| Crystal | Symmetry | Theory | Remark | net magnetic moment μ [Bohr magnetons per atom] |
|---|---|---|---|---|
| hexagonal rubidium ferrite | No. 194 | r2SCAN | - | 0.00 |
| orthorhombic Cs<sub>3</sub>Co<sub>2</sub>Fe<sub>3</sub>O<sub>10</sub> | No. 18 | r²SCAN+U | - | 0.00 |
| tetragonal MnNbO<sub>4</sub> | No. 119 | r2SCAN | - | 0.33 |
| monoclinic Cr(SeO<sub>3</sub>)<sub>2</sub> | No. 14 | r²SCAN+rVV10 | - | 0.22 |
| CaV2O5 | C2/c | r2SCAN | - | 0.25 |
| triclinic NaCaBe<sub>2</sub>F<sub>7</sub> | No. 2 | r²SCAN0 | - | 0.00 |
| Pt3Cd | Pm-3m | r2SCAN | - | 0.00 |
| monoclinic Ba<sub>2</sub>PoTe<sub>4</sub> | No. 12 | r²SCAN+rVV10 | - | 0.00 |
| RbKLi2Cl4 | I-4 | r²SCAN+rVV10 | - | 0.00 |
| rhombohedral CsLaTe<sub>2</sub> | No. 166 | r²SCAN+rVV10 | - | 0.00 |
| rhombohedral RaZrF<sub>6</sub> | No. 148 | r²SCAN+rVV10 | - | 0.00 |
| triclinic NbSe<sub>2</sub>I<sub>2</sub> | No. 2 | PBE | - | 0.00 |
| orthorhombic CsAgS | No. 63 | r²SCAN+rVV10 | - | 0.00 |
| orthorhombic gallium tantalate | No. 30 | r²SCAN+rVV10 | - | 0.00 |
| orthorhombic GdOsIr | No. 74 | r2SCAN | - | 2.24 |
| Hf3Os2RhP3 | Amm2 | r2SCAN | - | 0.00 |
| orthorhombic BaFe<sub>4</sub>S<sub>5</sub> | No. 74 | r²SCAN+rVV10 | - | 0.00 |
| tetragonal ScNi<sub>2</sub>B<sub>2</sub> | No. 139 | r2SCAN | the magnetic order is undecided | 0.06 |
| CrMoH2Cl4 | P4/m | r²SCAN+U | - | 0.00 |
| monoclinic Rb<sub>2</sub>Y<sub>2</sub>SnSe<sub>5</sub> | No. 11 | r²SCAN+rVV10 | - | 0.00 |
| tetragonal Na<sub>3</sub>MnAsCl<sub>2</sub> | No. 129 | PBE | - | 0.00 |
| trigonal Li<sub>5</sub>CuSe<sub>3</sub> | No. 156 | HSE06 | - | 0.00 |
| LiAuCr2O4 | P-3m1 | r²SCAN+U | - | 0.00 |
| tetragonal Rh<sub>2</sub>Te | No. 139 | PBE | - | 0.00 |